Calculated properties

Calculations on a sheet of Sn3PtS2Se6 with HSE03 (remark: doubtful: it includes the strain energy of another functional's geometry) yield an alloy formation energy referenced to the corresponding Pt<sub>2</sub>SSe<sub>3</sub> and Sn<sub>2</sub>SSe<sub>3</sub> sheets of -13 meV atom⁻¹. Calculations on an ultrathin sheet of Pt<sub>3</sub>S<sub>2</sub>Se<sub>6</sub>Sn with r²SCAN yield an alloy formation energy referenced to the corresponding Pt<sub>2</sub>SSe<sub>3</sub> and Sn<sub>2</sub>SSe<sub>3</sub> sheets of -4.443 meV atom⁻¹.